{"compound": "amorphous InGaZnO4 generated with a cooling rate of 270 K/ps", "system": "In atom (neighbours O at 2.04, 2.05, 2.11, 2.20 and 2.36 Å; nearest metal Zn at 3.06 Å; 4.36 Å from the defect) at interstitial H (charge 0; as H on metal; nearest metals Zn at 1.8 Å, In at 2.1 Å, In at 2.7 Å, Ga at 3.2 Å and In at 3.5 Å)", "method": "HSE06 on r²SCAN geometries", "remark": "a learned potential made the glass; the structure isn't a minimum in HSE06; this method's Ga and In couplings were 30 to 70% too small in two measured radicals; the isotropic part lacks core polarization; this form is never the stable one in HSE06", "isotropic part of the ¹¹⁵In hyperfine tensor [MHz]": -36.4, "smallest-magnitude principal value of the ¹¹⁵In hyperfine tensor [MHz]": -34.5, "¹¹⁵In hyperfine coupling tensor principal component (intermediate in magnitude) [MHz]": -36.8, "¹¹⁵In hyperfine interaction along the principal axis of strongest coupling [MHz]": -37.8}